Calculated properties

Q: What does GGA-PBEsol give for MgO (space group Fm-3m) (+2.25% shear strain between [001] and [110])?
A: The polycrystalline longitudinal sound velocity is 9.521 km s⁻¹, the isotropic aggregate VS is 5.909 km s⁻¹ and the Debye characteristic temperature from elastic data is 920.0 K.
When unstrained MgO (Fm-3m) is measured, the longitudinal speed of sound is 9.661 km/s, the transverse speed of sound is 6.041 km/s and the Debye temperature is 950 K (calorimetric, from low-temperature heat capacity).

Task: estimate the GGA-PBEsol result for antifluorite dimagnesium germanide.
Answer: polycrystalline longitudinal sound velocity 5.948 km s⁻¹, isotropic aggregate VS 3.722 km s⁻¹ and Debye characteristic temperature from elastic data 439.4 K
In the lab, it shows a Debye temperature of 363 K.

Q: What does LDA give for B2 IrAl (space group Pm-3m)?
A: The polycrystalline longitudinal sound velocity is 5.363 km s⁻¹, the isotropic aggregate VS is 2.722 km s⁻¹ and the Debye characteristic temperature from elastic data is 384.4 K.

Task: estimate the GGA-PBEsol result for ReSTe (space group No. 216).
Answer: polycrystalline longitudinal sound velocity 3.964 km s⁻¹, isotropic aggregate VS 2.257 km s⁻¹ and Debye characteristic temperature from elastic data 270.6 K